ordered Sn0.75Si0.25C (space group P-43m, no. 215) was studied in DFT (PBEsol), where its effective mass of electrons equals 0.55 mₑ.
A neutral Ti vacancy in TiTaRe2 (space group Fm-3m) (32-atom cell) was studied in DFT (PBE), where its density of states N(E) averaged over approximately E_F ± 0.4 eV equals 0.716 states/eV per atom.
A V(Se)^0 center (site 3 of 4) in NbMoSe4 (space group P-3m1, no. 164) (36-atom cell) was studied in optB88-vdW (remark: doubtful), where its density of states N(E) averaged over approximately E_F ± 0.4 eV equals 0.387 states/eV per atom.
Within PET-MAD-S 1.6 (machine-learned potential), the (010) facet of ordered Hf0.5Zr0.5O2 (space group Pmmn, no. 59) (5.4 Å film) is found to have a surface formation energy of 1.98 J m-2.